First-principles data

According to transition-state theory on optB88-vdW//r2SCAN+rVV10, (tert-butylimido)tris(dimethylamido)tantalum adsorbed on a full inhibitor layer of aniline (bound by aniline → C6H6N* + ½ H2; 2.7 per nm²) on bare W(110) (1.48 nm² cell, gas at 10 Pa) (remark: not checked against measurements; with estimated vibrations) has a log10 of the equilibrium fractional coverage by the intact molecule, ignoring reactions (250 °C) of -5.4.
At the transition-state theory on rev-vdW-DF2//r2SCAN+rVV10 level, HfCl4 adsorbed on a full inhibitor layer of (dimethylamino)dimethyl(3,3,3-trifluoropropyl)silane (bound by SiMe2(C2H4CF3)(NMe2) + H* → SiC5H10F3* + C2H7N; 2.1 per nm²), less one molecule per cell, on amorphous SiO2 with 4.1×10¹⁴ OH/cm² (supercell area 1.45 nm², p_gas = 10 Pa) (remark: not checked against measurements; one patch of a glass that a learned potential made; the slab has a lower form; with estimated vibrations) shows a log10 of the equilibrium fractional coverage by the intact molecule, ignoring reactions (250 °C) of -6.7.
According to transition-state theory on HSE06-D3(BJ)//r2SCAN+rVV10, tetrakis(dimethylamido)hafnium adsorbed on a full inhibitor layer of aniline (bound by aniline + OH* → C6H6N* + H2O; 4.6 per nm²), less one molecule per cell, on monoclinic HfO2(-111) hydroxylated to 2.3 OH/nm² at terminal sites and 2.3 OH/nm² at bridging sites (supercell area 1.31 nm², p_gas = 10 Pa) (remark: not checked against measurements; with estimated vibrations) has a log10 of the equilibrium fractional coverage by the intact molecule, ignoring reactions (250 °C) of -8.4.
At the transition-state theory on optB88-vdW//r2SCAN+rVV10 level, bis(N,N'-diisopropylacetamidinato)cobalt adsorbed on bare Cu(111) (1.48 nm² cell, gas at 10 Pa) (remark: not checked against measurements; a lower, reacted state exists; the adsorbed molecule has a nearly broken bond) shows a log10 of the equilibrium fractional coverage by the intact molecule, ignoring reactions (250 °C) of -1.0.
According to transition-state theory on r2SCAN+rVV10, Mo(CO)6 adsorbed on a full inhibitor layer of benzenethiol (bound by PhSH → C6H5S* + ½ H2; 2.8 per nm²), less one molecule per cell, on clean TiN(100) (supercell area 1.78 nm², p_gas = 10 Pa) (remark: not checked against measurements; its electronic state is in doubt; with estimated vibrations) has a log10 of the equilibrium fractional coverage by the intact molecule, ignoring reactions (250 °C) of -5.3.
According to transition-state theory on rev-vdW-DF2//r2SCAN+rVV10, tris(acetylacetonato)ruthenium adsorbed on a full inhibitor layer of butanethiol (bound by BuSH → C4H9S* + ½ H2; 5.7 per nm²) on pristine Ru(0001) (supercell area 1.57 nm², p_gas = 10 Pa) (remark: not checked against measurements; with estimated vibrations) has a log10 of the equilibrium fractional coverage by the intact molecule, ignoring reactions (250 °C) of -9.9.
At the transition-state theory on optB88-vdW//r2SCAN+rVV10 level, tris(tert-butoxy)(hydroxy)silane adsorbed on a full inhibitor layer of butanethiol (bound by BuSH → C4H9S* + ½ H2; 5.9 per nm²), less one molecule per cell, on pristine Mo(110) (supercell area 1.54 nm², p_gas = 10 Pa) (remark: not checked against measurements; with estimated vibrations) shows a log10 of the equilibrium fractional coverage by the intact molecule, ignoring reactions (250 °C) of -6.6.
According to transition-state theory on r2SCAN+rVV10, H2 adsorbed on Si(100)-(2×1), with one H on each dimer atom, carrying the product of Si-H* + Ru(tmm)(CO)3 → Si-Ru(CO)3(tmm·H)* (supercell area 1.18 nm², p_gas = 10 Pa) (remark: not checked against measurements; the precursor's own reaction is doubtful) has a log10 of the equilibrium fractional coverage by the intact molecule, ignoring reactions (250 °C) of -7.1.